1. La$_{2}$Bi$_{2}$TeSe in P4mm: r2SCAN+rVV10 theoretical band gap with SOC 0.00 eV
2. GdTl$_{3}$ in Pm-3m: DFT (r2SCAN) theoretical band gap with SOC 0.00 eV
3. PdBiSb in Pmn21: r2SCAN+rVV10 theoretical band gap with SOC 0.00 eV
4. CaIr$_{2}$Al$_{2}$ in P4/mbm: DFT (r2SCAN) theoretical band gap with SOC 0.00 eV
5. Ba2PdBi2 in C2/m: hybrid DFT (HSE06) theoretical band gap with SOC 0.00 eV
6. HfTiW in Imma: DFT (r2SCAN) theoretical band gap with SOC 0.00 eV
7. SrRuSn3 in I4mm: DFT (r2SCAN) theoretical band gap with SOC 0.00 eV
8. LiAmTiO$_{4}$ in P4/nmm: DFT (r2SCAN) theoretical band gap with SOC 0.00 eV